hexagonal N3ScZr2 (P63mc) was studied in r²SCAN, where its r2SCAN electron-phonon resistivity at 300 K in the lowest-resistivity direction equals 23.81 μΩ-cm, its resistivity anisotropy ρ_max/ρ_min (r2SCAN) equals 1.49, its r2SCAN electron-phonon resistivity at 77 K in the Ziman approximation equals 1.66 μΩ-cm, its temperature coefficient of the phonon-limited resistivity at 300 K equals 0.486 % per K, its Drude relaxation time at 300 K (r2SCAN) equals 23.3 fs and its unscreened plasma frequency ω_p from the r²SCAN functional equals 2.63 eV. Within r²SCAN, rhombohedral CuSrZn2 (R-3m) is found to have a r2SCAN electron-phonon resistivity at 300 K in the lowest-resistivity direction of 12.67 μΩ-cm, a resistivity anisotropy ρ_max/ρ_min (r2SCAN) of 6.48, a r2SCAN electron-phonon resistivity at 77 K in the Ziman approximation of 3.79 μΩ-cm, a phonon-limited temperature coefficient of resistivity α (r2SCAN, 300 K) of 0.343 % per K, a Drude relaxation time at 300 K (r2SCAN) of 7.6 fs and an unscreened plasma frequency ω_p from the r²SCAN functional of 6.04 eV. Within r²SCAN, tetragonal Os2Si2Tm (I4/mmm) is found to have a r2SCAN electron-phonon resistivity at 300 K in the lowest-resistivity direction of 16.68 μΩ-cm, a resistivity anisotropy ρ_max/ρ_min (r2SCAN) of 1.28, a phonon-limited electrical resistivity at 77 K from the Ziman formula of 3.33 μΩ-cm, a phonon-limited temperature coefficient of resistivity α (r2SCAN, 300 K) of 0.369 % per K, a Drude relaxation time at 300 K (r2SCAN) of 10.9 fs and an unscreened plasma frequency ω_p from the r²SCAN functional of 4.79 eV. hexagonal CrN4V3 (P-6m2) was studied in r²SCAN, where its r2SCAN electron-phonon resistivity at 300 K in the lowest-resistivity direction equals 9.79 μΩ-cm, its resistivity anisotropy ρ_max/ρ_min (r2SCAN) equals 1.66, its phonon-limited electrical resistivity at 77 K from the Ziman formula equals 0.30 μΩ-cm, its phonon-limited temperature coefficient of resistivity α (r2SCAN, 300 K) equals 0.540 % per K, its Drude relaxation time at 300 K (r2SCAN) equals 42.1 fs and its unscreened plasma frequency ω_p from the r²SCAN functional equals 2.96 eV. Within r²SCAN, trigonal Be2Ni2P (P3m1) is found to have a r2SCAN electron-phonon resistivity at 300 K in the lowest-resistivity direction of 11.65 μΩ-cm. Within r²SCAN, rhombohedral ordered Li2MgGa0.5Al0.5 (R3m) is found to have a r2SCAN electron-phonon resistivity at 300 K in the lowest-resistivity direction of 11.38 μΩ-cm and a phonon-limited resistivity–density product at 300 K of 24.5 μΩ cm g/cm³. Within r²SCAN, B1 CHf is found to have a r2SCAN electron-phonon resistivity at 300 K in the lowest-resistivity direction of 12.98 μΩ-cm, a resistivity anisotropy ρ_max/ρ_min (r2SCAN) of 1.00, a r2SCAN electron-phonon resistivity at 77 K in the Ziman approximation of 0.96 μΩ-cm, a temperature coefficient of the phonon-limited resistivity at 300 K of 0.509 % per K, a Drude relaxation time at 300 K (r2SCAN) of 27.9 fs and an unscreened plasma frequency ω_p from the r²SCAN functional of 3.67 eV. cubic ErHg2In (Fm-3m) was studied in r²SCAN, where its r2SCAN electron-phonon resistivity at 300 K in the lowest-resistivity direction equals 28.06 μΩ-cm, its resistivity anisotropy ρ_max/ρ_min (r2SCAN) equals 1.00, its r2SCAN electron-phonon resistivity at 77 K in the Ziman approximation equals 6.61 μΩ-cm, its phonon-limited temperature coefficient of resistivity α (r2SCAN, 300 K) equals 0.338 % per K, its Drude relaxation time at 300 K (r2SCAN) equals 9.7 fs and its unscreened plasma frequency ω_p from the r²SCAN functional equals 4.24 eV.